When the aqueous cleavage of the In-O bond of In(OH)2(H2O)-OSn(OH)3 (a cluster model of an oxide of In, Ga, Zn or Sn, such as IGZO or ITO) by acid hydrolysis with H3O⁺ (3 further explicit waters, etchant at 1 mol/L, hydrolysis) is calculated with r2SCAN-D4/SMD//B3LYP-D4 (remark: this method missed its lab check; includes the metal's uptake of water; the metal may hold too few waters; forms with a further bridge, which can be much lower, were left out), the Gibbs energy of the product complex relative to the separated reactants (25 °C) is -102.1 kJ/mol. We ran PBE0-D3(BJ)/SMD//B3LYP-D4 on Si–N scission by H$_3$PO$_4$(aq) at Si(NH$_2$)$_2$-NH in cyclo-Si(NH$_2$)$_2$NH(SiH$_2$NH)$_3$ (Si3N4 cluster model) (with 3 extra explicit water molecules and 1 M etchant, via an associative route) (remark: this method missed its lab check) and found that its Gibbs energy of the product complex relative to the separated reactants (25 °C) is -98.7 kJ/mol. We ran LC-ωPBE-D3(BJ)/SMD//B3LYP-D4 on the aqueous cleavage of the Si-Si bond of Si(SiH3)2(OH)-SiH3 (a cluster model of silicon) by OH⁻ (no further explicit waters, etchant at 1 mol/L, associative path) (remark: this method missed its lab check; with so few waters the separated reactants lie too high, so the etchant seems too reactive) and found that its Gibbs energy of the product complex relative to the separated reactants (25 °C) is -110.3 kJ/mol. When H$_3$PO$_4$ attack on a GaCl$_2$(H$_2$O)-SbH$_2$ cluster representing GaSb with Ga–Sb bond rupture in aqueous medium (plus 3 explicit H2O, etchant conc. 1 M, route beginning with attachment of the incoming group to the metal) is calculated with ωB97M-V/C-PCM//B3LYP-D4 (remark: this method missed its lab check; includes the metal's uptake of water; the metal may hold too few waters), the Gibbs energy of the product complex relative to the separated reactants (25 °C) is 1.7 kJ/mol. We ran PBE0-D3(BJ)/SMD//B3LYP-D4 on the aqueous cleavage of the Si-Si bond of SiH(OSiH3)(SiH3)-SiH3 (a cluster model of silicon's native oxide) by water (helped by NH3) (with 3 extra explicit water molecules and 1 M etchant, via an associative route) (remark: this method missed its lab check) and found that its Gibbs energy of the product complex relative to the separated reactants (25 °C) is -62.5 kJ/mol. When the Si(OSiH$_3$)$_3$-NHSiH$_3$ + H$_2$F$_3$⁻ reaction in water (Si–N cleavage, silicon oxynitride cluster model) (with 3 extra explicit water molecules and 1 M etchant, via an associative route) is calculated with r2SCAN-D4/SMD//B3LYP-D4 (remark: this method missed its lab check), the Gibbs energy of the product complex relative to the separated reactants (25 °C) is -28.8 kJ/mol. When HF attack on an In(OH)$_2$(H$_2$O)-AsH$_2$ cluster representing InAs with In–As bond rupture in aqueous medium (plus 2 explicit H2O, etchant conc. 1 M, route beginning with attachment of the incoming group to the metal) is calculated with r2SCAN-D4/SMD//B3LYP-D4 (remark: this method missed its lab check; includes the metal's uptake of water; the metal may hold too few waters), the Gibbs energy of the product complex relative to the separated reactants (25 °C) is 14.8 kJ/mol. We ran ωB97M-V/SMD//B3LYP-D4 on the aqueous oxidation of the Si-Si bond of SiF3-SiF3 (a cluster model of silicon) by HO2⁻ (3 further explicit waters, etchant at 1 mol/L, multistep oxidation) (remark: this method missed its lab check) and found that its Gibbs energy of the product complex relative to the separated reactants (25 °C) is -677.5 kJ/mol. When the aqueous cleavage of the Zn-O bond of Zn(OH)(H2O)2-OGa(OH)2(H2O) (a cluster model of an oxide of In, Ga, Zn or Sn, such as IGZO or ITO) by acid hydrolysis with H3O⁺ (reactants plus 3 explicit H2O, etchant conc. 1 M, hydrolysis route) is calculated with r2SCAN-D4/SMD//B3LYP-D4 (remark: this method missed its lab check; includes the metal's uptake of water; the metal may hold too few waters; forms with a further bridge, which can be much lower, were left out), the Gibbs energy of the product complex relative to the separated reactants (25 °C) is -46.4 kJ/mol. When the wet-etch scission of the Si-Si bond of the Si-rich SiN_x model cluster SiH$_2$(NH$_2$)-SiH$_3$ by HF (with 3 extra explicit water molecules and 1 M etchant, via an associative route) is calculated with PBE0-D3(BJ)/SMD//B3LYP-D4 (remark: this method missed its lab check), the Gibbs energy of the product complex relative to the separated reactants (25 °C) is -119.9 kJ/mol. We ran ωB97M-V/C-PCM//B3LYP-D4 on the cleavage of the Zr–O bond by aqueous F⁻ in the Zr(OH)$_3$-OZr(OH)$_3$ cluster model of ZrO$_2$ (plus 2 explicit H2O, etchant conc. 1 M, route beginning with attachment of the incoming group to the metal) (remark: this method missed its lab check; includes the metal's uptake of water; the metal may hold too few waters; forms with a further bridge, which can be much lower, were left out) and found that its Gibbs energy of the product complex relative to the separated reactants (25 °C) is -85.0 kJ/mol. When the breaking of the Y-O bond by H$_3$PO$_4$(aq) in yttrium silicate modeled as the cluster Y(OH)$_2$(H$_2$O)-OSi(OH)$_3$ (plus 3 explicit H2O, etchant conc. 1 M, route beginning with attachment of the incoming group to the metal) is calculated with PBE0-D3(BJ)/SMD//B3LYP-D4 (remark: this method missed its lab check; includes the metal's uptake of water; the metal may hold too few waters; forms with a further bridge, which can be much lower, were left out), the Gibbs energy of the product complex relative to the separated reactants (25 °C) is -118.0 kJ/mol. When the aqueous cleavage of the Al-F bond of AlF2(H2O)3-F by HF (3 further explicit waters, etchant at 1 mol/L, a path on which the metal first binds the new group) is calculated with LC-ωPBE-D3(BJ)/SMD//B3LYP-D4 (remark: this method missed its lab check), the Gibbs energy of the product complex relative to the separated reactants (25 °C) is -1.1 kJ/mol. When the aqueous cleavage of the Ti-N bond of Ti(OH)3-NHTi(OH)3 (a cluster model of the oxidised surface of a nitride of Ti) by oxalic acid (plus 3 explicit H2O, etchant conc. 1 M, route beginning with attachment of the incoming group to the metal) is calculated with ωB97M-V/SMD//B3LYP-D4 (remark: this method missed its lab check; includes the metal's uptake of water; the metal may hold too few waters; forms with a further bridge, which can be much lower, were left out), the Gibbs energy of the product complex relative to the separated reactants (25 °C) is -165.5 kJ/mol.